At the LC-ωPBE-D3(BJ)/SMD//B3LYP-D4 level, the aqueous cleavage of the Si-Si bond of Si(OH)-Si at a corner of a ten-atom cage cut from silicon and capped with H, as on a (111) face (a cluster model of silicon) by F⁻ with NH4⁺ (3 additional explicit water molecules, 1 M preassociated etchant, associative pathway) (remark: this method missed its lab check; the change with temperature is unreliable) shows a log10 of the Eyring rate per bond in s⁻¹ (80 °C, 1 mol/L of preassociated etchant) of -1.9.

According to r2SCAN-D4/SMD//B3LYP-D4, the W-O bond-breaking step in wet etching of WO3 (modeled by the WO2(OH)-OWO2OH cluster) by liquid water (hydrolysis route, +1 explicit H2O, neat water) (remark: this method missed its lab check; the change with temperature is unreliable; the metal has fewer neighbors than in many solids, so may react far more easily than its film; the metal may hold too few waters; ωB97M-V's barriers on metals are below measured ones; forms with a further bridge, which can be much lower, were left out) has a log10 of the Eyring rate per bond in s⁻¹ (80 °C, in pure water) of 7.8 and a log10 of the Eyring rate per bond in s⁻¹ (160 °C, in pure water) of 8.6.

At the r2SCAN-D4/SMD//B3LYP-D4 level, the H3PO4-assisted hydrolysis of the Si-O bond of SiH3-OH in aqueous solution (3 additional explicit H₂O, etchant at 1 mol L⁻¹, associative reaction path) (remark: this method missed its lab check; the change with temperature is unreliable) shows a log10 of the Eyring rate per bond in s⁻¹ (80 °C, 1 mol/L of etchant) of 3.5 and a log10 of the Eyring rate per bond in s⁻¹ (160 °C, 1 mol/L of etchant) of 3.8.

At the r2SCAN-D4/SMD//B3LYP-D4 level, NH3-promoted aqueous hydrolysis of the Si–H bond in a Si(SiH3)F2-H cluster representing silicon (3 additional explicit H₂O, etchant at 1 mol L⁻¹, associative reaction path) (remark: this method missed its lab check; the change with temperature is unreliable) shows a log10 of the Eyring rate per bond in s⁻¹ (80 °C, 1 mol/L of etchant) of 7.0.

At the ωB97M-V/SMD//B3LYP-D4 level, the reaction SiH(SiH3)F-SiH3 + OH⁻ (Si-Si cleavage, aqueous, Si cluster model) (3 additional explicit H₂O, etchant at 1 mol L⁻¹, associative reaction path) (remark: this method missed its lab check; the change with temperature is unreliable) shows a log10 of the Eyring rate per bond in s⁻¹ (80 °C, 1 mol/L of etchant) of 6.9.

According to r2SCAN-D4/SMD//B3LYP-D4, Si-Ge bond breaking by F⁻(aq) in SiGe modeled as a Si(GeH3)(OH)2-GeH3 cluster (2 additional explicit H₂O, etchant at 1 mol L⁻¹, associative reaction path) (remark: this method missed its lab check; the change with temperature is unreliable; ωB97M-V's barriers for Ge and SiGe are far above those from measured etch rates) has a log10 of the Eyring rate per bond in s⁻¹ (80 °C, 1 mol/L of etchant) of 9.0.

According to PBE0-D3(BJ)/SMD//B3LYP-D4, the aqueous oxidation of the Si-H bond of Si(SiH3)2(OH)-H (a cluster model of silicon) by H2O2 with NH3 (3 further explicit waters, etchant at 1 mol/L, its parts already together, multistep oxidation) (remark: this method missed its lab check; the change with temperature is unreliable) has a log10 of the Eyring rate per bond in s⁻¹ (80 °C, 1 mol/L of preassociated etchant) of -0.7.

At the LC-ωPBE-D3(BJ)/SMD//B3LYP-D4 level, the aqueous cleavage of the Si-O bond of Si(CH3)2-O in the ring Si(CH3)2O(SiH2O)3 (a cluster model of a low-k organosilicate) by water (helped by H3PO4) (extra explicit H2O: 3, etchant: 1 mol/L, pathway: direct, no adduct) (remark: this method missed its lab check; the change with temperature is unreliable) shows a log10 of the Eyring rate per bond in s⁻¹ (80 °C, 1 mol/L of etchant) of -3.4 and a log10 of the Eyring rate per bond in s⁻¹ (160 °C, 1 mol/L of etchant) of -2.2.

According to r2SCAN-D4/SMD//B3LYP-D4, the aqueous cleavage of the Y-O bond of YF2(H2O)-OY(OH)2(H2O) (a cluster model of Y2O3) by H3PO4 (3 further explicit waters, etchant at 1 mol/L, a path on which the metal first binds the new group) (remark: this method missed its lab check; the change with temperature is unreliable; rough, as its top isn't a saddle; the metal has fewer neighbors than in many solids, so may react far more easily than its film; the metal may hold too few waters; ωB97M-V's barriers on metals are below measured ones; forms with a further bridge, which can be much lower, were left out) has a log10 of the Eyring rate per bond in s⁻¹ (80 °C, 1 mol/L of etchant) of 7.6 and a log10 of the Eyring rate per bond in s⁻¹ (160 °C, 1 mol/L of etchant) of 8.3.

According to PBE0-D3(BJ)/SMD//B3LYP-D4, the aqueous cleavage of the Hf-O bond of Hf(OH)3-OZr(OH)3 (a cluster model of doped or mixed HfO2) by HF with H3O⁺ (3 further explicit waters, etchant at 1 mol/L, its parts already together, a path on which the metal first binds the new group) (remark: this method missed its lab check; the metal has fewer neighbors than in many solids, so may react far more easily than its film; the metal may hold too few waters; ωB97M-V's barriers on metals are below measured ones; forms with a further bridge, which can be much lower, were left out) has a log10 of the Eyring rate per bond in s⁻¹ (25 °C, 1 mol/L of preassociated etchant) of 2.2.

At the ωB97M-V/C-PCM//B3LYP-D4 level, aqueous acid attack by H3O⁺ on cluster-modeled InSb (In(OH)2(H2O)-SbH2) with hydrolytic In-Sb bond rupture (3 extra explicit H2O, [etchant] = 1 M, hydrolysis pathway) (remark: this method missed its lab check; the change with temperature is unreliable; the metal has fewer neighbors than in many solids, so may react far more easily than its film; the metal may hold too few waters; ωB97M-V's barriers on metals are below measured ones) shows a log10 of the Eyring rate per bond in s⁻¹ (80 °C, 1 mol/L of etchant) of -10.2 and a log10 of the Eyring rate per bond in s⁻¹ (160 °C, 1 mol/L of etchant) of -6.3.

According to LC-ωPBE-D3(BJ)/SMD//B3LYP-D4, the aqueous oxidation of the Ge-Si bond of GeH2(SiH3)-SiH3 (a cluster model of SiGe) by H2O2 (4 further explicit waters, etchant at 1 mol/L, multistep oxidation) (remark: this method missed its lab check; the change with temperature is unreliable; ωB97M-V's barriers for Ge and SiGe are far above those from measured etch rates) has a log10 of the Eyring rate per bond in s⁻¹ (80 °C, 1 mol/L of etchant) of -8.5.

At the ωB97M-V/C-PCM//B3LYP-D4 level, the aqueous cleavage of the Si-O bond of Si(CH3)3-OSiH3 (a cluster model of a low-k organosilicate) by H3PO4 with H3O⁺ (3 further explicit waters, etchant at 1 mol/L, its parts already together, direct path with no adduct) (remark: this method missed its lab check; the change with temperature is unreliable) shows a log10 of the Eyring rate per bond in s⁻¹ (80 °C, 1 mol/L of preassociated etchant) of -3.3 and a log10 of the Eyring rate per bond in s⁻¹ (160 °C, 1 mol/L of preassociated etchant) of -2.1.

According to PBE0-D3(BJ)/SMD//B3LYP-D4, HF-induced splitting of GeH(OH)2-SiH3 (SiGe model cluster) at its Ge–Si bond with H3O⁺ as co-reactant under aqueous conditions (3 additional explicit water molecules, 1 M preassociated etchant, associative pathway) (remark: this method missed its lab check; the change with temperature is unreliable; ωB97M-V's barriers for Ge and SiGe are far above those from measured etch rates) has a log10 of the Eyring rate per bond in s⁻¹ (80 °C, 1 mol/L of preassociated etchant) of -13.6.

At the r2SCAN-D4/SMD//B3LYP-D4 level, the aqueous cleavage of the Si-O bond of SiF3-OSi(OH)3 (a cluster model of SiO2) by water (helped by acetic acid) (3 additional explicit H₂O, etchant at 1 mol L⁻¹, associative reaction path) (remark: this method missed its lab check; the change with temperature is unreliable; a lower path may exist) shows a log10 of the Eyring rate per bond in s⁻¹ (80 °C, 1 mol/L of etchant) of 6.8.

According to PBE0-D3(BJ)/SMD//B3LYP-D4, the Ti–O bond-breaking reaction with two HF in aqueous etching of TiO2, modeled by the Ti(OH)3-OTi(OH)3 cluster (3 additional explicit water molecules, 1 M preassociated etchant, incoming ligand binds to the metal first) (remark: this method missed its lab check; the change with temperature is unreliable; the metal has fewer neighbors than in many solids, so may react far more easily than its film; the metal may hold too few waters; ωB97M-V's barriers on metals are below measured ones; forms with a further bridge, which can be much lower, were left out) has a log10 of the Eyring rate per bond in s⁻¹ (80 °C, 1 mol/L of preassociated etchant) of 5.7.